CrB-type ZrPd; PET-OMAD-S (machine-learned potential); Voigt–Reuss–Hill shear modulus 32.91 GPa; Young's modulus E in the Hill approximation 91.29 GPa; ν (Hill average) 0.387; polycrystalline longitudinal sound velocity 4.484 km s⁻¹; isotropic aggregate VS 1.926 km s⁻¹; ΘD (elastic) 245.0 K
Ti2N2O [I4/mmm]; PET-OMAD-S (machine-learned potential); Voigt–Reuss–Hill shear modulus 42.41 GPa; Young's modulus E in the Hill approximation 117.7 GPa; C11 232.8 GPa; C12 161.2 GPa; C13 136.5 GPa; C33 234.4 GPa
GaAl3BAs5 [R3m]; GGA-PBEsol; Voigt–Reuss–Hill shear modulus 43.08 GPa; Young's modulus E in the Hill approximation 109.0 GPa; C11 135.1 GPa; C12 48.15 GPa; C13 40.91 GPa
Ni2SnPbO6 [R3]; HISS; Voigt–Reuss–Hill shear modulus 80.99 GPa; Young's modulus E in the Hill approximation 212.2 GPa; highest phonon frequency at q = 0 for the cell used in the calculation 667.7 cm⁻¹; max. atomic spin moment ms 1.780 Bohr magnetons; ν (Hill average) 0.310; polycrystalline longitudinal sound velocity 6.085 km s⁻¹
MgCd4ZnTe6 [P3m1]; PET-MAD-S 1.6 (machine-learned potential); Voigt–Reuss–Hill shear modulus 11.43 GPa; Young's modulus E in the Hill approximation 31.18 GPa; C11 53.13 GPa; C12 31.09 GPa; C13 27.07 GPa; C33 68.36 GPa
BaSnAs [P21/m]; SevenNet-0 (machine-learned potential); Voigt–Reuss–Hill shear modulus 8.64 GPa; Young's modulus E in the Hill approximation 23.88 GPa; ν (Hill average) 0.381; polycrystalline longitudinal sound velocity 2.825 km s⁻¹; isotropic aggregate VS 1.237 km s⁻¹; ΘD (elastic) 130.4 K
Ca2MgNBi [P4/mmm]; r²SCAN; Voigt–Reuss–Hill shear modulus 53.80 GPa; Young's modulus E in the Hill approximation 126.4 GPa; C11 130.4 GPa; C12 17.59 GPa; C13 39.70 GPa; C33 130.4 GPa
Sc2SeTe [R3m]; PET-OMat-S (machine-learned potential); Voigt–Reuss–Hill shear modulus 36.94 GPa; Young's modulus E in the Hill approximation 93.82 GPa; C11 106.6 GPa; C12 36.13 GPa; C13 52.68 GPa; C33 121.3 GPa